HSE06 predicts that Cu_Zn-N_O in zincite (ZnO) (charge -1, spin 1/2, about C3v symmetry, nucleus: Zn with 4 O at 1.95 to 1.98 Å, 3.25 Å from the atom with the most spin, mean of 3 alike) (remark: the isotropic part lacks core polarization) has a ⁶⁷Zn isotropic hyperfine interaction A_iso of 1.84 MHz and a ⁶⁷Zn anisotropic hyperfine constant b (A∥ = a + 2b) of 0.30 MHz.